Simulation summary

crystal & space group & functional & result \\
\hline
Mo₂Zn₂Al₇ & C2/m & r²SCAN & average QTAIM charge of Mo -2.31 e; average QTAIM charge of Zn -1.11 e; average QTAIM charge of Al 0.98 e \\
ScPt₂Zn & P4/mmm & r²SCAN & formation energy per atom -1.03 eV atom⁻¹ \\